Calculated properties

A (001) film of HfAg (about 13 Å thick) was studied in PBEsol+SOC, where its work function equals 4.26 eV.
A (110)-oriented surface of Ni3CoSc4 (space group P4/mmm, tetragonal) (t_film = 6.6 Å) was studied in r2SCAN (remark: doubtful), where its work function equals 3.75 eV.
A (101)-oriented surface of Mo5W4Ta (space group P4/mmm, tetragonal) (t_film = 9.3 Å) was studied in r2SCAN, where its work function equals 3.86 eV.
Within LDA, a (110)-oriented surface of Pt4Rh (space group I4/m, tetragonal) (t_film = 13.1 Å) is found to have a work function of 5.52 eV.
A (100)-oriented surface of Cu2HfSi2 (space group I4/mmm, tetragonal) (t_film = 7.4 Å) was studied in LDA, where its work function equals 4.66 eV.
A (100)-oriented surface of NiPdCaP2 (space group I-4m2, tetragonal) (t_film = 6.0 Å) was studied in r2SCAN, where its work function equals 3.92 eV.
Within r2SCAN+rVV10+SOC, a (11-20)-oriented surface of AlGaAs2 (space group P-3m1, trigonal) (t_film = 11.2 Å) is found to have a work function of 5.64 eV.
Within r2SCAN, a (100)-oriented film of Pd8SbTe2 (thickness t ≈ 7 Å (ordered-cell indices)) is found to have a work function of 4.56 eV.
Within HSE06, a (10-10)-oriented surface of Zn4Au3Rh2 (space group P-3m1, trigonal) (t_film = 7.4 Å) is found to have a work function of 4.47 eV.
A (101)-oriented surface of γ-Rh2SrAs2 (t_film = 7.6 Å) was studied in PBEsol, where its work function equals 4.03 eV.
Within HSE06, a (0001)-oriented surface of CuAg8 (space group R-3, rhombohedral) (t_film = 20.8 Å) is found to have a work function of 4.21 eV.
Within PBEsol, a (100)-oriented surface of BiInAg (space group Immm, orthorhombic) (t_film = 8.3 Å) is found to have a work function of 4.19 eV.
A (010)-oriented surface of TiMn2S4 (space group Cm, monoclinic) (t_film = 4.8 Å) was studied in LDA, where its work function equals 5.40 eV.
Within mBEEF, a (0001)-oriented surface of Al4Ir3 (space group R-3m, rhombohedral) (t_film = 13.5 Å) is found to have a work function of 4.69 eV.
Within PBEsol, a (100)-oriented surface of Al2MgGeN4 (space group I-42m, tetragonal) (t_film = 6.8 Å) is found to have a work function of 5.90 eV.
Within HSE06, the (11-20) surface of Sr2IrZn (space group R3m) (19.5 Å film) is found to have a work function of 2.83 eV.
The (010) surface of Nb5Ge (space group Cmmm) (6.8 Å film) was studied in PBEsol, where its work function equals 5.01 eV.
A (001)-oriented film of BiPdMg4 (ca. 10 Å thick, in the ordered crystal's own setting, outermost Mg sites occupied by Zn) was studied in r2SCAN, where its work function equals 3.86 eV.
Within r2SCAN, a (100)-oriented film of NiTiBaAs2 (≈12 Å thick, Ti → Hf substitution at the outermost Ti sites) (remark: doubtful) is found to have a work function of 3.87 eV.
A (110)-oriented film of BiMnO4 (thickness t ≈ 8 Å (ordered-cell indices)) was studied in PBEsol, where its work function equals 5.60 eV.
A (010)-oriented surface of La4Br5Cl (space group C2/m, monoclinic) (t_film = 6.0 Å) was studied in PBEsol, where its work function equals 2.78 eV.
A (110) film of Sr4Mg3 (about 9 Å thick, with Zn for the outermost Mg) was studied in PBEsol, where its work function equals 2.59 eV.
A (11-20)-oriented surface of Y2TeS (space group P63/mmc, hexagonal) (t_film = 4.0 Å) was studied in PBEsol, where its work function equals 3.62 eV.
Within vdW-DF-C09, the (10-10) surface of CaPd2Sn (space group P63/mmc) (3.9 Å film) is found to have a work function of 3.08 eV.